DFT results

We ran r2SCAN on an O atom (bonded to 1 Ga and 3 Zn; 2.96 Å from the defect) at interstitial H (charge -1; as H on metal; nearest metals Zn at 1.6 Å, Ga at 2.4 Å, Ga at 2.6 Å, Zn at 3.3 Å and Zn at 3.4 Å) in amorphous InGaZnO4 (cooled at 270 K/ps) (remark: such values missed their lab check; a learned potential made the glass; usually not the lowest form at this charge; includes a lasting rearrangement of the glass) and found that its quadrupole coupling C_Q of ¹⁷O is -2.70 MHz and its field-gradient asymmetry η is 0.88.